We ran r²SCAN on ordered Na2ZrSe1.5S1.5 (space group Cm) and found that its transverse speed of sound in a polycrystal is 2.080 km/s and its elastic Debye temperature is 241.8 K.